First-principles data

WC run on (110)-oriented IrSn2 surface [Fm-3m, cubic], 11.2 Å film (remark: doubtful: it includes the strain energy of another functional's geometry) finished: E_surf = 1.05 J/m^2
PET-OMAD-S (machine-learned potential) run on (11-20)-oriented ordered Sn0.5Ge0.5 surface [P63/mmc, hexagonal], 4.1 Å film finished: E_surf = 0.55 J/m^2
DFT-PBEsol run on (11-20)-oriented CuPt-ordered GaAs0.5Sb0.5 surface [R3m, rhombohedral], 4.2 Å film finished: E_surf = 0.48 J/m^2
DFT (LDA) run on (100)-oriented MgAlB4 surface [Immm, orthorhombic], 4.6 Å film (remark: doubtful: it includes the strain energy of another functional's geometry) finished: E_surf = 2.87 J/m^2
DFT-PBEsol run on GeSiN2O [Cc], (010) surface, 11.3 Å film finished: E_surf = 1.90 J/m^2
DFT-PBEsol run on (010)-oriented ordered Sn0.25Ge0.75Te surface [Cm, monoclinic], 4.2 Å film finished: E_surf = 0.28 J/m^2
DFT-PBE run on (110)-oriented CsRbPt3S4 surface [Fmm2, orthorhombic], 11.0 Å film (remark: doubtful: it includes the strain energy of another functional's geometry) finished: E_surf = 0.79 J/m^2
DFT (LDA) run on In3Ga2PAs4 [Imm2], (100) surface, 8.4 Å film (remark: doubtful: it includes the strain energy of another functional's geometry) finished: E_surf = 0.67 J/m^2
DFT-PBE run on (100)-oriented TiTaSi2 surface [Immm, orthorhombic], 7.1 Å film (remark: doubtful: it includes the strain energy of another functional's geometry) finished: E_surf = 1.89 J/m^2
DFT-PBEsol run on (110)-oriented NiCuZn2 surface [Pmmm, orthorhombic], 4.2 Å film finished: E_surf = 1.44 J/m^2
CHGNet 0.3.0 (machine-learned potential) run on (110)-oriented Ti surface [Fm-3m, cubic], 14.3 Å film finished: E_surf = 0.99 J/m^2; vs experimental value: Ti (P63/mmc): mean surface energy 1.7 J/m²
DFT (LDA) run on (11-20)-oriented CuPt-ordered In0.5Ga0.5Sb surface [R3m, rhombohedral], 9.1 Å film (remark: doubtful: it includes the strain energy of another functional's geometry) finished: E_surf = 0.56 J/m^2
DFT-PBEsol run on (110)-oriented B1 ScS surface, 7.3 Å film finished: E_surf = 1.13 J/m^2
DFT-r2SCAN run on rock-salt NaBr [Fm-3m], (001) surface, 14.8 Å film (remark: doubtful: it includes the strain energy of another functional's geometry) finished: E_surf = 0.17 J/m^2; vs experimental value: surface energy 0.178 J/m² ((001) face, extrapolated to 0 K, cleavage or contact angle)
DFT (LDA) run on (11-20)-oriented NiCuAl3 surface [P3m1, trigonal], 6.1 Å film (remark: doubtful: it includes the strain energy of another functional's geometry) finished: E_surf = 1.65 J/m^2
DFT-PBE run on (11-20)-oriented beta-NaS surface, 11.1 Å film (remark: doubtful: it includes the strain energy of another functional's geometry) finished: E_surf = 0.43 J/m^2